Computed values

Compound & Symmetry & System & Functional & Remark & Result \\
\hline
Sc-Pt-Ga compound ScPtGa & Pnma & (010) facet, slab thickness = 8.7 Å & DFT (r2SCAN) & - & specific surface energy 1.64 J/m2 \\
barium platinum palladium bromide Ba4PtPdBr2 & P2/m & neutral missing Ba atom (v_Ba) (next to 3 Br, 1 Pd and 2 Pt), 32-atom supercell, referenced to the pure elements & DFT (LDA) & doubtful: it includes the strain energy of another functional's geometry & defect formation energy 3.09 eV \\
aluminum tin sulfide AlSnS2 & R-3m & (11-20) facet, slab thickness = 3.5 Å & SCAN+rVV10 & - & work function Φ 5.06 eV \\
potassium manganese chloride KMnCl3 & P4/mbm & (100) facet, slab thickness = 3.4 Å & hybrid DFT (HSE06) & not the ground state & computed Eg 3.72 eV \\
InAl6P7 & I-4m2 & - & hybrid DFT (HSE06) & - & computed widest DOS gap near the Fermi level EF 2.155 eV; computed highest occupied to lowest unoccupied eigenvalue gap 2.155 eV \\
calcium oxide CaO2 & Immm & (001) facet, slab thickness = 11.4 Å & DFT (r2SCAN) & - & specific surface energy 0.84 J/m2 \\
Mg-Ti-Zn compound MgTiZn2 & Fm-3m & - & r²SCAN+D3(BJ) & - & density of electronic states g(E) within roughly 0.2 eV on either side of the Fermi level 0.481 states/eV per atom; average band velocity magnitude at EF 3.814 10⁵ m/s \\
Pt2Al & Pnma & (100) surface, 5.4 Å film & hybrid DFT (HSE06) & doubtful: it includes the strain energy of another functional's geometry & specific surface energy 1.92 J/m2 \\